Task: estimate the r²SCAN+SOC result for SrInAsO (space group P6$_{3}$mc).
Answer: undoped Seebeck coefficient (600 K) -560 μV/K

Task: estimate the r²SCAN+SOC result for Mn$_{2}$WAl (space group P4/mmm).
Answer: orbital moments (spins along c, Mn) 0.030 μB and orbital moments (spins along a, Mn) 0.014 μB

Q: What does r²SCAN+rVV10 give for Rb$_{2}$HgNbBr$_{6}$ (space group R-3m)?
A: The field gradient Vzz (Hg) is -4.29 ×10²¹ V/m², the field gradient's asymmetry (Hg) is 0.14, the quadrupole coupling size (Hg) is 40.1 MHz and the highest NQR line (Hg) is 20.1 MHz.

Q: What does r²SCAN with HSE06 band edges give for W$_{Nb}$ in MgNb$_{2}$O$_{6}$ (magnesium niobate) (space group Pbcn) (remark: further charges may be stable)?
A: The transition level above valence band (+1/0) is 4.14 eV, the transition level below conduction band (+1/0) is 1.05 eV, the transition level above valence band (0/-1) is 4.78 eV, the transition level below conduction band (0/-1) is 0.41 eV, the transition level above valence band (-1/-3) is 4.81 eV and the transition level below conduction band (-1/-3) is 0.39 eV.

Q: What does r2SCAN give for cubic double perovskite strontium aluminum tantalate (T/K = 600)?
A: The frequency below which heat is carried (50%) is 159 cm-1 and the frequency below which heat is carried (90%) is 399 cm-1.

Task: estimate the r²SCAN with HSE06 band edges result for Co$_{Ga}$ in Ag$_{2}$GaBO$_{4}$ (space group I-4) (equilibrated with the crystal's decomposition phases) (remark: further charges may be stable).
Answer: formation energy with Fermi level at valence band top (charge +2) 0.33 eV, formation energy with Fermi level at valence band top (charge +1) -0.36 eV and formation energy with Fermi level at valence band top (charge 0) 0.60 eV

Q: What does r2SCAN give for the 193Ir Mössbauer spectrum of MgIr$_{2}$Ge (space group Cmcm)?
A: The quadrupole splitting (Ir) is -0.76 mm/s, the field gradient Vzz (Ir) is -4.64 ×10²¹ V/m² and the field gradient's asymmetry (Ir) is 0.58.

Q: What does r²SCAN+SOC give for Sc$_{2}$S$_{3}$ (scandium(III) sulfide) (space group Fddd)?
A: The undoped carriers of each sign (600 K) is 2.1e+14 per cm³.

Q: What does r²SCAN+rVV10 give for AuSbSe (space group Pca2$_{1}$)?
A: The field gradient Vzz (Au) is 24.6 ×10²¹ V/m², the field gradient's asymmetry (Au) is 0.26, the quadrupole coupling size (Au) is 325 MHz and the highest NQR line (Au) is 164 MHz.

Q: What does r²SCAN+U give for NiSeO$_{2}$ (space group P1)?
A: The rms displacement along one axis at 298 K (Ni) is 0.099 Å, the rms displacement along one axis at 298 K (Se) is 0.097 Å and the rms displacement along one axis at 298 K (O) is 0.110 Å.

Task: estimate the r2SCAN result for CoIrAl$_{2}$ (space group Fm-3m).
Answer: colour CIELAB (a*) 3, colour CIELAB (b*) 4 and colour CIELAB (C*) 5

Task: estimate the r²SCAN+SOC result for ScCoSn (space group P-62m).
Answer: orbital moments (spins along b, Sc) -0.006 μB

Task: estimate the r2SCAN result for Al$_{5}$P$_{3}$Se$_{3}$ (space group Pmm2).
Answer: rms displacement along one axis at 0 K (Al) 0.052 Å, rms displacement along one axis at 0 K (P) 0.049 Å and rms displacement along one axis at 0 K (Se) 0.044 Å

Q: What does r2SCAN give for Sr3PtAg3 (space group C2/m)?
A: The field gradient Vzz (Pt) is 17.4 ×10²¹ V/m² and the field gradient's asymmetry (Pt) is 0.47.

Task: estimate the r2SCAN result for Y$_{3}$PtAl$_{3}$ (space group C2/m).
Answer: field gradient Vzz (Pt) 18.5 ×10²¹ V/m² and field gradient's asymmetry (Pt) 0.26

Task: estimate the r²SCAN with HSE06's shift result for amorphous Sb$_{48}$Se$_{32}$In$_{20}$ (remark: a learned potential made the glass; this method failed a lab check: Tauc gap, between like materials).
Answer: calculated Tauc gap 0.288 eV